Simulation summary

1. cubic LaSe [Fm-3m], constrained to the LaTe lattice: r²SCAN calculated bandgap 0.00 eV [lab value: unstrained LaSe (NaCl type, Fm-3m): band gap = 0 eV (a metal, no gap)]
2. cubic HfNi2Ga [Fm-3m], constrained to the TaNi2Ga lattice: LDA calculated bandgap 0.00 eV
3. Zn2SSe [P3m1], -1.5% biaxial strain in the (0001) plane: PBE+D3(BJ) calculated bandgap 1.54 eV
4. tetragonal B2AsSb [P-4m2]: PBE+D3(BJ) calculated bandgap 0.85 eV
5. cubic Pd3Sn [Pm-3m], constrained to the Ni3Sn lattice: r²SCAN calculated bandgap 0.00 eV
6. wurtzite CdS [P6_3mc], +0.5% equibiaxial strain in (0001): PBE calculated bandgap 1.09 eV [lab value: unstrained CdS (wurtzite, P63mc): band gap = 2.45 eV (direct)]
7. zinc blende AlAs, uniaxial strain ∥ [001]: +1.5%: PBEsol calculated bandgap 1.28 eV [lab value: unstrained AlAs (F-43m): band gap = 2.15 eV (300 K)]
8. rhombohedral GaBAs2 [R3m], uniaxial strain ∥ [0001]: -1.5%: LDA calculated bandgap 0.39 eV